DFT results

* YAuZnGa2 intermetallic [I-4m2, no. 119]: r²SCAN permittivity at 633 nm (ε1) -0.64, permittivity at 633 nm (ε2) 15
* zirconium ruthenium zinc boride Zr2Ru5ZnB2 [P4/mbm, no. 127]: r²SCAN volume 13 Å³/atom
* beta-MgPd3 [Pm-3m]: r²SCAN volume 15 Å³/atom
* NiIr4ZnGa2 intermetallic [P4/mmm, no. 123]: r²SCAN absorption of a small sphere in water (400 to 700 nm) 13 μm²/μm³, absorption of a small sphere in water (700 to 1350 nm) 4.9 μm²/μm³
* CrSbSe [P213]: r²SCAN effective density of valence states at 300 K 8.5e+19 per cm³, distance to the next valence band of its spin 0.15 eV, distance to the valence top of the other spin 0.12 eV
* Ca5Pd2 intermetallic [C2/c, no. 15]: r²SCAN mean Bader basin volume (Ca) 19.4 Å³, mean Bader basin volume (Pd) 56.7 Å³
* BaMgPd2Zn2 intermetallic [P-3m1, no. 164]: r²SCAN field gradient Vzz (Ba) -11.2 ×10²¹ V/m², field gradient's asymmetry (Ba) 0.00, quadrupole coupling size (Ba) 63.7 MHz, highest NQR line (Ba) 31.8 MHz, field gradient Vzz (Mg) 0.96 ×10²¹ V/m², field gradient's asymmetry (Mg) 0.00
* bismuth molybdenum oxide Bi2MoO6 [Pbca, no. 61]: r²SCAN formation energy -1.7 eV/atom